r2SCAN gives the (10-11) surface of NaCaLuF6 (#143) a surface energy of 0.7 J/m².
r2SCAN+rVV10 predicts that the (100) surface of Tl2ZrTe3 (P21/m) has a surface energy of 0.3 J/m².
r2SCAN gives the (001) surface of Pd6CuZn2 (#136) a surface energy of 1.6 J/m².
r2SCAN gives the (103) surface of CaCu6In6 (#71) a surface energy of 0.9 J/m².
r2SCAN predicts that the (011) surface of La2Ni2Zn (Immm) (no spin) has a surface energy of 0.8 J/m².
r2SCAN gives the (100) surface of cubic Ca3AsN (remark: may be polar) a surface energy of 1.1 J/m².
r2SCAN+rVV10 predicts that the (101) surface of BiGa3(NO2)4(NO3)16 (I-4) (remark: may be polar) has a surface energy of 0.3 J/m².
r2SCAN+rVV10 predicts that the (11-20) surface of ordered Cd0.8Zn0.2Se (#160) has a surface energy of 0.5 J/m².
r2SCAN gives the (100) surface of BaLaGaO4 (#19) a surface energy of 1.1 J/m².
r2SCAN gives the (010) surface of NaGe2N3 (#36) a surface energy of 1.5 J/m².
r2SCAN predicts that the (111) surface of Nb3B3C (#63) has a surface energy of 2.4 J/m².
r2SCAN predicts that the (-221) surface of W11Al4 (#2) has a surface energy of 2.8 J/m².